{"formula": "bare monoclinic HfO2(-111)", "case": "reaction MgCp2 → Mg(C5H5)* + C5H5* (dissociative adsorption), 1.31 nm² cell", "xc": "transition-state theory on r2SCAN+rVV10", "remark": "this method missed its lab check on barriers; a lower path may exist", "log10 of the rate constant of crossing the barrier in s⁻¹ (from the adsorbed state, 100 °C)": 8.0, "log10 of the rate constant of crossing the barrier in s⁻¹ (from the adsorbed state, 200 °C)": 9.0, "log10 of the rate constant of crossing the barrier in s⁻¹ (from the adsorbed state, 300 °C)": 9.6, "log10 of the rate constant of crossing the barrier in s⁻¹ (from the adsorbed state, 400 °C)": 10.1}
{"formula": "product complex of the gas-phase protolysis Ir(EtCp)(CO)2 + CH3OH → Ir(CH3O)(CO)2 + EtCpH", "case": "singlet; EtCpH: 1-ethylcyclopentadiene", "xc": "ωB97M-V//ωB97X-D3(BJ)", "remark": "not checked against measurements", "enthalpy at 298 K relative to the separated reactants [kJ/mol]": 56.6}
{"formula": "α-quartz SiO2", "sg": "P3221", "case": "Al on Si's site next to Sn on Si's site, net spin 1 μB at charge 0 and 0 μB at charge -1", "xc": "hybrid DFT (HSE06)", "remark": "the pair isn't bound at some charges; such values missed their lab check", "relaxation energy (charge 0, from the geometry of charge -1) [eV]": 0.94, "Huang Rhys factor (charge 0, from the geometry of charge -1)": 23, "effective phonon energy (charge 0, along the 0/-1 configuration coordinate) [meV]": 29, "relaxation energy (charge -1, from the geometry of charge 0) [eV]": 1.28, "Huang Rhys factor (charge -1, from the geometry of charge 0)": 30, "effective phonon energy (charge -1, along the 0/-1 configuration coordinate) [meV]": 35}
{"formula": "bare InP(110)", "case": "reaction Ti(NMe2)4 → Ti(NMe2)3* + NMe2* (dissociative adsorption), 1.47 nm² cell", "xc": "ωB97M-V//r2SCAN+rVV10", "remark": "r2SCAN+rVV10 missed its lab check on barriers; a higher saddle may lie on the way; the saddle covers only a later part of the step; the saddle may be that of another motion", "activation barrier (from the adsorbed state) [eV]": 0.58, "transition-state energy (relative to the separated reactants) [eV]": -1.12, "overall barrier (largest rise from any state to a later one) [eV]": 0.58}